First-principles data

* Ta-Nb-Ga compound TaNb6Ga (Pm-3, no. 200), (210) face: r2SCAN E_vac − E_F 3.8 eV
* Mg-Pd-Zn compound MgPdZn (Cmcm, no. 63), (021) face: r2SCAN E_vac − E_F 3.9 eV
* In2Ti5N3 (R-3m), (01-18) surface: PBEsol E_vac − E_F 3.5 eV
* Ti-Pb compound Ti4Pb (I4/m, no. 87), (110) face: r2SCAN E_vac − E_F 4.3 eV
* Al12Si (aluminum silicide) (Im-3, no. 204), (310) face: r2SCAN E_vac − E_F 4.2 eV
* MoSi2-type Hf2Cu, (102) face: r2SCAN E_vac − E_F 4.0 eV
* Y-Sc-Al compound YScAl (Cmcm, no. 63), (011) face: r2SCAN E_vac − E_F 3.2 eV
* Hf4VN4 (hafnium vanadium nitride) (I4/m, no. 87), (001) face: r2SCAN E_vac − E_F 2.8 eV
* white tin (tin), (101) face: r2SCAN+rVV10 E_vac − E_F 4.3 eV; vs expt.: Sn (I41/amd): work function = 4.43 eV (contact potential difference)
* La3Ni4P4 (lanthanum nickel phosphide) (Immm, no. 71), (114) face, spin-restricted: r2SCAN E_vac − E_F 3.1 eV
* Sr3Pd2Bi3 (Cmcm), (010) surface: r2SCAN E_vac − E_F 2.8 eV
* Ti3N2 (titanium nitride) (R-3c, no. 167), (11-26) face: r2SCAN E_vac − E_F 3.2 eV
* LuScO2 (lutetium scandium oxide) (R-3m, no. 166), (01-12) face: r2SCAN+rVV10 E_vac − E_F 2.6 eV
* V5GeSi2 (I4/mcm, no. 140), (111) face: PBEsol E_vac − E_F 4.2 eV
* HfCrSi (hafnium chromium silicide) (Pnma, no. 62), (012) face: r2SCAN E_vac − E_F 4.0 eV
* Co-Sn compound Co3Sn7 (Im-3m, no. 229), (310) face, spin-restricted: r2SCAN E_vac − E_F 4.3 eV
* Zr5N2 (zirconium nitride) (C2/c, no. 15), (111) face: r2SCAN E_vac − E_F 3.3 eV
* Er4Sb3Se (I4/mmm, no. 139), (100) face: r2SCAN+rVV10 E_vac − E_F 3.6 eV
* Y-Cu-Ga compound YCu2Ga3 (C2/m, no. 12), (100) face: r2SCAN+rVV10 E_vac − E_F 4.3 eV
* Sc5S2 (C2/c), (310) surface: r2SCAN+rVV10 E_vac − E_F 3.2 eV
* rubidium manganate (Rb2MnO4) (Pnma, no. 62), (102) face: r2SCAN E_vac − E_F 3.4 eV
* Hf2CoSi2 (hafnium cobalt silicide) (C2/m, no. 12), (11-2) face: r2SCAN E_vac − E_F 4.3 eV
* Ti6VO12 (R-3), (21-31) surface: r2SCAN E_vac − E_F 3.9 eV
* Nb-Cu-Ga compound Nb2Cu2Ga3 (Cmcm, no. 63), (112) face: r2SCAN E_vac − E_F 4.4 eV